According to PBEsol on rescaled r²SCAN geometries, cleavage along the (100) plane of Ni1 Si1 (Pnma) (stepped cleavage of the MnP type (b < a < c) in a 6.49 × 6.49 Å mesh with an included angle of 118°) (remark: not checked against measurements; may depend on the slab's thickness) has a relaxed cleavage energy (sum over both faces, most stable structure found in r2SCAN) of 4.57 J/m^2.